Simulation summary

At the r²SCAN level, Ba2Pd3CuSb4 [#115] shows a hyperbolic bandwidth of 0.00 eV and an avg. Im ε_inter for λ from 800 to 2500 nm of 26.

At the r²SCAN level, Sr5AgIn4 [#123] shows a bulk modulus of 31 GPa.

According to r2SCAN+rVV10, Ba2Sn3S8 [#12] has an avg. Bader charge (Ba) of 1.52 e, an avg. Bader charge (Sn) of 1.73 e and an avg. Bader charge (S) of -1.03 e.

At the r²SCAN level, Cu6Zn3Sn3Se4S8 [#8] shows a mean Bader atomic volume of copper of 14.3 Å³, a mean Bader atomic volume of zinc of 13.8 Å³, a mean Bader atomic volume of tin of 19.6 Å³, a mean Bader atomic volume of selenium of 28.5 Å³ and a mean Bader atomic volume of sulfur of 25.0 Å³.